Fe2Ni5Ga in Fmmm
functional: r²SCAN+DMFT at 600 K with a fixed double counting, paramagnetic, with an assumed rate for phonons
resistivity at 600 K by DMFT: 101 μΩ cm
paramagnet's Seebeck coefficient at 600 K by DMFT: 4 μV/K

Cd2Si2As3P in C2
functional: an optimally tuned hybrid (PBE-based, with a spin-orbit correction)
theoretical excess of the least direct gap over the band gap, by the optimally tuned hybrid: 0.00 eV

Y3Al2Sn2 in Immm
functional: r²SCAN+rVV10
volume: 25 Å³/atom

HfOs2 in I41/amd
functional: r²SCAN+rVV10
spin polarisation of the current, negative for the minority spin: 0.00 %
root-mean-square Fermi velocity: 4.26 10⁵ m/s
lowest plasma frequency of any direction: 3.63 eV
resistivity times mean free path: 7.9 10⁻¹⁶ Ω m²
resistivity times mean free path, along the best axis: 6.2 10⁻¹⁶ Ω m²
resistivity times mean free path, along the worst axis: 17.4 10⁻¹⁶ Ω m²

TiV2C2 in Immm, (001) surface
functional: r²SCAN
surface energy: 3.0 J/m2

BaGeTeO6 in P-6c2
functional: HSE
theoretical band gap: 5.0 eV

Cu2ZnSiTeSe3 in Cm
functional: HSE
volume: 23 Å³/atom

NdZrH4 in I41/amd
functional: r²SCAN
remark: 4f moments left out
net moment: 0.0 μB/atom